Simulation summary

GGA-PBEsol predicts that VFe3O6 (No. 146) (remark: not the ground state) has a bulk modulus K of 186 GPa.
PET-OMAD-S+D3(BJ) (machine-learned potential) predicts that InGaTe2S (No. 8) has a bulk modulus K of 37 GPa.
GGA-PBEsol predicts that Y3SeS2F3 (R32) has a bulk modulus K of 107 GPa.
GGA-PBEsol gives Sc4O (No. 221) a bulk modulus K of 84 GPa.